| compound | system | theory | remark | Fermi contact term of the C-13 hyperfine interaction on the highest-spin-density atom, charge state +1 [MHz] |
|---|---|---|---|---|
| C dangling bond (backed by three Si, a C adatom over a second-layer C) with added H near the interface of nitrided SiO2 on the polar faces of 4H-SiC | 0.4 Å into the amorphous SiO2 from interface 1, the Si face, (0001), of 4H-SiC against nitrided SiO2 | HSE06 | one site in one model; the defect moves or rebonds away from this site; this method missed its lab check | 91.1 |